1. Tl2Sn2S3 (C2/c): r2SCAN+rVV10 mean atomic volume 27.3 Å³/atom